* hexagonal tantalum disilicide, (11-22) facet: r²SCAN+rVV10 work function 4.62 eV; vs experimental value: TaSi2 (P6222): work function = 4.71 eV (298 K)
* potassium gold selenide KAuSe2 (P4/mbm, tetragonal), (210) facet: r²SCAN+rVV10 (remark: may be polar) surface energy 0.45 J/m²